Within r2SCAN, a Ga atom (bonded to 5 O; 2.55 Å from the defect) at interstitial H (charge -1; as a hydroxyl; nearest metals In at 2.4 Å, Ga at 2.6 Å, In at 2.6 Å, In at 2.7 Å and In at 2.8 Å) in amorphous indium gallium oxide with an atomic In:Ga ratio of 3:1 (remark: such values missed their lab check; a learned potential made the glass; it may ionize in a larger cell; metals trap two of the electrons, and in HSE06 such forms are almost never as stable as charge +1) is found to have a nuclear quadrupole coupling constant C_Q of ⁷¹Ga of 12.7 MHz and an electric field gradient asymmetry parameter of 0.80.